Ca2NiZn7 (space group P-4m2), neutral vacant calcium site, supercell size: 30 atoms by r2SCAN -> average nearest-neighbor outward relaxation at the defect site -0.012 Å, maximum host-atom displacement 0.272 Å
In2Ga3Al2Sb7 (space group Imm2), neutral In-on-Al antisite (site 2 of 2), 28-atom cell by r2SCAN -> average nearest-neighbor outward relaxation at the defect site 0.116 Å, maximum host-atom displacement 0.122 Å